Computed values

- gas-phase reaction Hf(MeCp)2(CH3)2 + Si(OH)(CH3)(OSiH3)2 → Hf(OSi(CH3)(OSiH3)2)(MeCp)2(CH3) + CH4, second reactant: a molecular model of a silanol beside a methyl; surface modeled: a low-k organosilicate: ωB97M-V//ωB97X-D3(BJ) (remark: not checked against measurements) enthalpy of reaction at 298 K -211.2 kJ/mol, Gibbs free energy change for the reaction at 100 °C and 1 bar -183.1 kJ/mol, Gibbs free energy change for the reaction at 200 °C and 1 bar -174.3 kJ/mol, Gibbs free energy change for the reaction at 300 °C and 1 bar -165.2 kJ/mol, Gibbs free energy change for the reaction at 400 °C and 1 bar -155.8 kJ/mol
- Pt substituting for one Ti atom at a depth of 0.2 Å in Si/Ti-terminated Ti5Si3(0001): rev-vdW-DF2 (remark: this method missed its lab check on pure metals) reaction energy ΔE for host + Pt(s) → Pt-substituted host + Ti(s) -0.98 eV, segregation energy relative to the equivalent site 5.1 Å below the surface (negative if this site is favored) -1.30 eV